Computed values

Compound  Symmetry  Case  lab value  Theory  Remark  Result
Li<sub>3</sub>MnN<sub>2</sub>  I-42d  -  -  r²SCAN  -  average volume per atom 9.2 Å3/atom
Ag3AsO4  P-43n  temperature: 300, bands: hse06, doping: 20  -  r²SCAN's bands fitted to HSE06's (with spin-orbit coupling)  -  HSE06+SOC band gap of the bands used (negative for band overlap) 1.30 eV
Rb<sub>2</sub>Y<sub>2</sub>SnSe<sub>5</sub>  P2<sub>1</sub>/m  -  -  HSE  -  calculated band gap E<sub>g</sub> 1.63 eV
CaLa<sub>3</sub>Mn<sub>3</sub>I  R-3m  -  -  GGA-PBE  -  average volume per atom 27.0 Å3/atom
KCdF<sub>3</sub>  Im-3  -  -  GGA-PBE  -  net magnetization 0.00 μB per atom
W<sub>9</sub>O<sub>25</sub>Cl<sub>4</sub>  P2  -  -  r²SCAN  -  net magnetization 0.00 μB per atom
K<sub>3</sub>Ac<sub>2</sub>Ta<sub>3</sub>O<sub>12</sub>  R-3  -  -  HSE  -  ΔE<sub>f</sub> -2.86 eV atom⁻¹
Th<sub>5</sub>Si<sub>3</sub>N  P6<sub>3</sub>/mcm  compare: mixture  -  DFT-LDA  -  volume in the local-density approximation 22.51 Å3/atom; energy of formation ΔE<sub>f</sub> (DFT-LDA) -0.883 eV atom⁻¹
Rb<sub>3</sub>VO(CO<sub>3</sub>)(O<sub>2</sub>)<sub>2</sub>  Cm  -  -  r²SCAN+rVV10  -  average volume per atom 16.1 Å3/atom
BaBe<sub>2</sub>N<sub>2</sub>  I4/mcm  -  -  HSE  -  bulk modulus calculated with the HSE06 hybrid functional 106 GPa; shear modulus (HSE06) 65 GPa; Young's modulus E from the HSE06 hybrid functional 162 GPa
Mn<sub>2</sub>PtTe<sub>3</sub>I<sub>2</sub>  P-3m1  -  -  r²SCAN+rVV10  -  average volume per atom 29.8 Å3/atom
KTl<sub>2</sub>MoF<sub>6</sub>  Fm-3m  -  density = 6 g/cm³ (elpasolite, powder)  r²SCAN+U  -  mass density 5.89 g/cm3; E<sub>hull</sub> (compound itself excluded from the hull) 10 meV/atom
Ba3Pt3F16  P-1  -  -  r²SCAN  -  calculated band gap E<sub>g</sub> 1.69 eV
LiGdAu<sub>2</sub>P<sub>2</sub>  P-3m1  -  -  r²SCAN  -  average volume per atom 18.5 Å3/atom
Na<sub>4</sub>CdS<sub>3</sub>  Imm2  -  -  r²SCAN  -  average volume per atom 24.4 Å3/atom
HfMn<sub>6</sub>Ir<sub>6</sub>  Cmmm  -  -  r²SCAN  -  net magnetization 0.00 μB per atom
IrOF  Pmn2<sub>1</sub>  -  -  r²SCAN  -  ΔE<sub>f</sub> -0.93 eV atom⁻¹
AgBiOSe  P4/nmm  -  -  r²SCAN+rVV10  -  net magnetization 0.00 μB per atom
KHgInO<sub>3</sub>  P-1  -  -  r²SCAN  -  modulus of rigidity 22 GPa; modulus of elasticity 59 GPa
CsCuHg<sub>2</sub>Te<sub>3</sub>  P4<sub>2</sub>/mmc  -  -  r²SCAN+rVV10  -  net magnetization 0.00 μB per atom
Ba2ZnAl3Si4  P-4m2  no spin  -  r²SCAN  -  average volume per atom 22.7 Å3/atom
Y<sub>2</sub>NiRh  Fm-3m  -  -  r²SCAN  -  mass density 7.19 g/cm3; E<sub>coh</sub> 5.17 eV atom⁻¹; DOS(E<sub>F</sub>) 0.53 per eV per atom
Ni<sub>3</sub>O<sub>4</sub>  Cmmm  -  -  r²SCANh  -  ΔE<sub>f</sub> -1.28 eV atom⁻¹
LiV2O5  Cmc21  -  -  r²SCAN+U+rVV10  the magnetic order is undecided  net magnetization 0.12 μB per atom
LiYGe  P-62m  -  -  r²SCAN  -  net magnetization 0.00 μB per atom
Pt2TeI6  P-1  -  -  HSE  -  calculated band gap E<sub>g</sub> 1.06 eV
Cs<sub>3</sub>PO<sub>3</sub>S  P2<sub>1</sub>3  -  -  r²SCAN  -  net magnetization 0.00 μB per atom
Na5Y2Te4Cl3  P3m1  -  -  r²SCAN  -  average volume per atom 28.2 Å3/atom
Ti<sub>4</sub>CrMn<sub>6</sub>Fe  R-3m  -  -  r²SCAN  -  calculated band gap E<sub>g</sub> 0.00 eV
CsNaNi2H6  P63/mmc  -  -  r²SCAN  -  average volume per atom 11.2 Å3/atom
MnCl<sub>2</sub>  I-42d  -  -  PBE+U  -  energy by which the lowest altermagnetic ordering is favored over its best non-AM competitor 8.3 meV per magnetic atom; largest altermagnetic splitting between spin-up and spin-down bands 0.06 eV
Ag<sub>3</sub>CuF<sub>6</sub>  P2<sub>1</sub>/c  -  -  r²SCAN+rVV10  -  maximum local magnetic moment 1.06 Bohr magnetons; saturation magnetization 0.00 T; energy change from FM to the most stable non-FM ordering -10 meV per magnetic atom